First-principles data

Compound; Symmetry; Theory; Conduction-band effective mass [m0]
triclinic C₁₀H₇N₃; P1̄, triclinic; r2SCAN+rVV10; 7.30
Ba2ThMoO6; I4/m; r2SCAN+U; 1.10
monoclinic Ba₂IrO₄; P2₁/c, monoclinic; r²SCAN; 47.00
PbS3O10; Pbcn; r²SCAN; 1.20
K3CuH4; Pmmn; r²SCAN; 0.72
monoclinic LaCuMgTe₃; P2₁/m, monoclinic; r2SCAN+rVV10; 0.44
LuOsH5; Cmcm; r²SCAN; 0.68
trigonal RhNpRuO₆; P3̄1c, trigonal; r²SCAN; 5.60
orthorhombic Sr₂SiO₄ (strontium orthosilicate); Fddd, orthorhombic; r²SCAN; 0.44
monoclinic SrLaCuRuO₆; Pc, monoclinic; r²SCAN; 1.40
LiNbSe3; Cc; r²SCAN; 2.40
monoclinic Cr(NH₃)₂F₃; C2/m, monoclinic; r2SCAN+U+rVV10; 1.60
PbCu6O2(SeO3)2Cl5; C2/m; r2SCAN+rVV10; 5.70
monoclinic Ba₂GdTaO₆ (barium gadolinium tantalate); C2/m, monoclinic; r²SCAN; 0.68
rhombohedral WSb₃(PO₄)₆; R3, rhombohedral; r2SCAN+U; 2.60
monoclinic Rb₂YBiO₄; P2/m, monoclinic; r²SCAN; 0.80